DFT results

Compound; Space group; Case; measured; Theory; Remark; Result
trigonal Fe2Co3Pd3; P3m1, #156; -; -; EAM (force field); -; "arithmetic mean of the Voigt and Reuss shear moduli 52.75 GPa; polycrystalline Young's modulus (Hill) 143.2 GPa; second-order elastic constant C11 248.9 GPa; second-order elastic constant C12 153.4 GPa; second-order elastic constant C13 109.2 GPa; second-order elastic constant C33 262.4 GPa"
tetragonal Pd2AuZn3; P4/mmm, #123; substitutional silver on the palladium site (Ag_Pd), 25% Ag doping; -; r²SCAN; -; "lattice parameter a 2.991 angstrom; c-axis length 9.907 angstrom; avg. dopant–NN distance (12 neighbors) 2.787 angstrom; atomic volume change ΔΩ/Ω0 1.726 %"
triclinic Li3AgCd2Ge2Se6Te2; P1, #1; -; -; mBEEF; doubtful: it includes the strain energy of another functional's geometry; Li2CdGeSe3Te–Ag2CdGeSe3Te mixing energy (Cm endmembers as reference) -0.471 meV atom⁻¹
triclinic CsHS2O7; P-1, #2; substitutional nitrogen on the oxygen site (N_O) (site 7 of 7), site fraction 1/28; -; vdW-DF2; -; "total spin magnetic moment of the cell 1.003 Bohr magnetons; largest atomic spin magnetic moment 0.474 Bohr magnetons"
tetragonal ScBi2O4I; P4/mmm, #123; -; -; MACE-MPA-0 (machine-learned potential); -; mean atomic volume 17.8 Å^3/atom
LaAl2Si2; P-3m1; -; -; DFT-LDA; -; electronic DOS in a window of about ±0.4 eV centered on the Fermi energy 0.332 states/eV per atom
cubic NaBi2; Fd-3m, #227; substitutional potassium on the sodium site (K_Na), 12.5% K doping; -; r²SCAN; doubtful: the k-mesh, or the interpolation on it, may be too coarse; "avg. dopant–NN distance (16 neighbors) 3.975 angstrom; atomic volume change ΔΩ/Ω0 -0.870 %"
orthorhombic Ti6CO2; Pnnm, #58; (001) surface, 4.4 Å thick film; -; HSE; -; electronic DOS in a window of about ±0.2 eV centered on the Fermi energy 0.473 states/eV per atom
cubic Ti2Ni; Fd-3m, #227; substitutional lanthanum on the titanium site (La_Ti) (14-fold site), site fraction 1/16; -; r²SCAN; -; electronic DOS in a window of about ±0.4 eV centered on the Fermi energy 1.358 states/eV per atom
rhombohedral LaYGeSe; R3m, #160; neutral germanium-on-selenium antisite (Ge_Se), 28-atom supercell, referenced to the pure elements; -; HSE; doubtful: it includes the strain energy of another functional's geometry; formation energy E_f 3.57 eV
Ir2NiGe4; -; (001) film, approximately 11 Å thick, indexed in the ordered unit cell, with Ru on the outermost Ir sites; -; GGA-PBEsol; -; electron work function 4.49 eV
orthorhombic TaRhCu2Ni2; Imm2, #44; -; -; MACE-MPA-0 (machine-learned potential); -; bulk modulus 209 GPa
tetragonal barium thioaluminate; P4/nbm, #125; neutral aluminum-site vacancy (V_Al) (site 1 of 2), simulation box of 28 atoms; -; EV93; -; "total spin magnetic moment of the cell 1 Bohr magnetons; largest atomic spin magnetic moment 0.284 Bohr magnetons"
rhombohedral HfNb3O6; R-3, #148; substitutional bromine on the oxygen site (Br_O) (3-fold site), site fraction 1/24; -; N12; -; "total spin magnetic moment of the cell 0.996 Bohr magnetons; largest atomic spin magnetic moment 0.257 Bohr magnetons"
2H-WSe2; P63/mmc; -; band gap = 1.2 eV (indirect); r²SCAN; -; "calculated max. energy gap near EF 1.144 eV; calculated energy separation between the highest filled and lowest empty states 1.144 eV"
rhombohedral SrAg6F8; R-3, #148; substitutional sulfur on the fluorine site (S_F) (7-fold site), site fraction 1/16; -; GGA-PBEsol; -; "lattice parameter a 9.256 angstrom; c-axis length 9.453 angstrom; avg. dopant–NN distance (7 neighbors) 2.723 angstrom; atomic volume change ΔΩ/Ω0 2.112 %"
La2Ag3Zn4In; P-4m2; -; -; HISS; -; electronic DOS in a window of about ±0.4 eV centered on the Fermi energy 0.558 states/eV per atom
hexagonal Hf5MoN6; P-62m, #189; (10-10) surface, 13.8 Å thick film; -; r²SCAN; -; E_surf 2.64 J/m²
monoclinic In2S2Se; C2/c, #15; (001) surface, 11.9 Å thick film; -; HSE; -; calculated energy gap 1.92 eV
trigonal Ba6Pd2Zn; P-31m, #162; (11-20) surface, 15.7 Å thick film; -; HISS; doubtful: it includes the strain energy of another functional's geometry; E_surf 0.44 J/m²
tetragonal ordered TaW4.5Mo0.5; I4/mmm, #139; neutral tantalum-site vacancy (V_Ta), 24-atom supercell, referenced to the pure elements; -; r2SCAN+SOC; -; formation energy E_f 4.52 eV
tetragonal TiAgZnIn; P4mm, #99; (110) surface, 4.2 Å thick film; -; r²SCAN; -; calculated energy gap 0.00 eV
orthorhombic Zr4GaC2; Cmcm, #63; neutral gallium-site vacancy (V_Ga), simulation box of 42 atoms; -; GGA-PBEsol; -; electronic DOS in a window of about ±0.4 eV centered on the Fermi energy 0.583 states/eV per atom
FeCoPd2; I4/mmm; (100) surface, 7.5 Å film; -; DFT-LDA; doubtful: it includes the strain energy of another functional's geometry; E_surf 2.49 J/m²